Task: estimate the scalar-relativistic r²SCAN result for a pair of neutral Mg and Ta atoms in vacuum (most stable electronic state found within the spin-unrestricted approach).
Answer: expectation value of S² (0.6 Å apart) 3.76, expectation value of S² (0.7 Å apart) 0.78, expectation value of S² (0.8 Å apart) 0.77, expectation value of S² (0.9 Å apart) 0.78, expectation value of S² (1 Å apart) 3.79 and expectation value of S² (1.1 Å apart) 8.77